Simulation summary

Compound & Space group & Case & Method & Remark & Result \\
\hline
gaseous Ag(CO) & - & name: carbonylsilver & ωB97M-V//ωB97X-D3(BJ) & - & Ag 5s share of the orbital emptied by vertical ionization 80 %; C 2p share of the orbital emptied by vertical ionization 6 %; C 2s share of the orbital emptied by vertical ionization 4 %; share of the orbital emptied by vertical ionization that lies outside the free atoms' occupied shells 7 %; root-mean-square radius of the orbital emptied by vertical ionization 2.0 Å \\
gaseous FeOF2 & - & name: difluorooxoiron & ωB97M-V//ωB97X-D3(BJ) & not checked against measurements; spin-contaminated & vertical ionization energy 11.92 eV; anion vertical detachment energy 4.12 eV \\
wurtzite-type Al$_{0.75}$Sc$_{0.25}$N with yttrium substituted on 8.33% of the cation sites & - & (0001) thin film under 0% biaxial strain, one quasirandom Al$_{32}$Sc$_{12}$Y$_4$N$_{48}$ supercell & r²SCAN+rVV10 & - & effective coordination number of N 3.7; mean bond length of N 1.951 Å \\
Cu_6 cluster on the clean RuO$_2$(110) surface & - & adsorption only, no surface reaction & RPBE & the same calculation in r2SCAN+rVV10 missed its lab check; the slab's magnetism may be an artefact & energy of the heaped or upright form less the flat-lying form -0.42 eV \\
the first transition state in the aqueous cleavage of the Si-Si bond of SiH(SiH3)(OH)-SiH3 (a cluster model of silicon) by HF & - & 3 further explicit waters, etchant at 1 mol/L, associative path; at this point: Si-F forms and 2 H transfers & ωB97M-V/SMD//B3LYP-D4 & - & Si-Si Wiberg bond order (bond to the leaving group) 0.96; intrinsic atomic orbital charge on the central Si 0.71 e; intrinsic atomic orbital charge on the leaving Si 0.37 e; Si-F Wiberg bond order (forming bond) 0.24 \\
gaseous As(NMe2)3 & - & name: tris(dimethylamino)arsine & ωB97X-D3(BJ) & - & shortest As-N distance (center to ligand) 1.836 Å; longest As-N distance (center to ligand) 1.860 Å; smallest N-As-N angle 95 degrees; largest N-As-N angle 108 degrees \\
θ-aluminum oxide & - & Va$_{\mathrm{Al}}$–Va$_{\mathrm{O}}$ pair, charge -2, spin 1/2, on the Al site with 4 O at a mean 1.77 Å and the O site with 3 Al at a mean 1.83 Å, about Cs symmetry, nucleus: Al with 4 O at 1.75 to 1.81 Å, 3.29 Å from the atom with the most spin & PBEsol on HSE06 geometries & - & quadrupole coupling eQVzz/h of ²⁷Al 6.15 MHz; net spin on the atom (in its Voronoi cell) 0.010 electrons \\
H-precovered 4H-SiC(000$\bar{1}$) surface with bilayer steps, bare only where the reaction needs open sites & - & reaction SiH4(g) → SiH3* + H* (dissociative adsorption) at two neighbouring atoms of a step's edge (bare Si and bare Si), 2.62 nm² supercell & r²SCAN+rVV10 & this method missed its lab check on barriers; a barrierless path may exist; a spin crossing wasn't calculated; its electronic state is in doubt & reverse barrier 2.72 eV \\
wurtzite-type AlN with boron substituted on 8.33% of the cation sites & - & (0001) thin film under +3% biaxial strain, one quasirandom Al$_{44}$B$_4$N$_{48}$ supercell & DFT (LDA) & not checked against measurements & lattice constant a 3.137 Å; lattice constant c 4.777 Å \\
dissociation of adsorbed COH into CO* and H* on Si-terminated C54 TiSi$_2$(111) & - & - & optB88-vdW//rev-vdW-DF2 & not checked against measurements & reaction energy (each species adsorbed separately) -1.15 eV \\
amorphous gallium zinc oxide with an atomic Ga:Zn ratio of 1:5 & - & O atom (bonded to 1 Ga and 2 Zn; 3.62 Å from the defect) at an O vacancy holding two H (charge +2; as one H on metal and a hydroxyl; the missing O was bonded to 2 Ga and 1 Zn; nearest metals Ga at 1.4 Å, Zn at 1.9 Å, Ga at 2.3 Å, Zn at 3.6 Å and Zn at 3.6 Å) & DFT-r2SCAN & not checked against measurements; a learned potential made the glass; includes a lasting rearrangement of the glass; without the cell's charged background, about 0.2 eV higher per unit of positive charge; with the core hole its sign may differ & initial-state O 1s binding-energy shift (relative to its element's mean in the defect-free film) -0.57 eV; initial-state O 1s binding-energy shift (relative to the same atom without the defect) -0.07 eV \\
Al(C2H5)2I adsorbed on Al-terminated Al3Ta(110) & - & - & r²SCAN+rVV10//rev-vdW-DF2 & the same calculation in rev-vdW-DF2 missed its lab check; some starts fell apart, so it may be short-lived & adsorption energy (negative if bound) -1.94 eV; formation energy (against Al(s), CH4(g), HI(g) and H2(g)) 0.16 eV \\
wurtzite aluminum nitride & #186 & migration of the B$_{\mathrm{Al}}$–Va$_{\mathrm{Al}}$ pair, path: the lowest for long-range travel within one plane, charge -3 & DFT-HSE06 & a rival form or path lies close; not checked against measurements & migration volume (positive if pressure raises the barrier) 0.6 Å³; slope of the migration barrier with tensile biaxial strain in the (001) plane 30 meV/%; slope of the migration barrier with tensile strain under uniaxial stress along [100] (minimum over orientations) -40 meV/%; slope of the migration barrier with tensile strain under uniaxial stress along [100] (maximum over orientations) 41 meV/% \\
uncovered (111) face of platinum & - & surface Pt atom (bonded to 9 Pt, and to Mo of the adsorbate; 0.1 Å above the adsorbate-free surface's top heavy atom; one of 2 alike) beside the adsorbed product of the step MoO2Cl* → MoO2* + Cl* (earlier: MoO2Cl2 dissociates at its bond to Cl), areal coverage of 0.94 per square nanometer & PBEsol ΔSCF on r²SCAN+rVV10 geometries & its lab check passed, but had no case like this; the program warned about the relaxation's electronic state; the product may have lower forms & core-level Pt 4f7/2 binding energy (from the Fermi level, calibrated to one measured line) 71.41 eV; core-level Pt 4f7/2 binding-energy shift (relative to the substrate's own line) 0.34 eV \\
gas-phase ion-pair formation e⁻ + SiF4(NMe3) → SiF4⁻ + NMe3⁺ + e⁻ & - & - & B2GP-PLYP-D3(BJ)//ωB97X-D3(BJ) & not checked against measurements & thermochemical threshold energy at 0 K 8.61 eV \\
amorphous SiO2 with 4.1 OH per nm² & - & etch step (*O)2Si(OH)2 + H2O(g) → (*O)Si(OH)3 + *OH (H2O breaking the Si-O back bond; once the site has reacted with 1 H2O), at the Si that starts bonded to O at 1.61, O at 1.63, O at 1.63 and O at 1.63 Å, whose 1.63 Å bond breaks, 1.45 nm² cell & r²SCAN+rVV10 & this method missed its lab check on barriers; one patch of a glass that a learned potential made; one site of one small amorphous model; the surface is metastable, as it has a lower form & activation barrier (from the adsorbed state) 1.61 eV; transition-state energy (relative to the separated reactants) 0.85 eV; reverse barrier 1.11 eV \\